| compound | space group | theory | number of 5d electrons per gold atom in filled states | E_F-referenced center of mass of the occupied Au 5d partial DOS [eV] | number of 3d electrons per zinc atom in filled states | E_F-referenced center of mass of the occupied Zn 3d partial DOS [eV] | number of 3p electrons per aluminum atom in filled states | E_F-referenced center of mass of the occupied Al 3p partial DOS [eV] |
|---|---|---|---|---|---|---|---|---|
| tetragonal Ca₂AuZn₃Al₄ | P4̄m2 | r2SCAN meta-GGA | 9.6 | -5.43 | 9.9 | -7.63 | 3.0 | -2.77 |